Calculated properties

Q: What does HSE06 hybrid DFT give for GaAlTe3 in Cc?
A: The hole mass (harmonic mean over directions) is 0.352 m_e.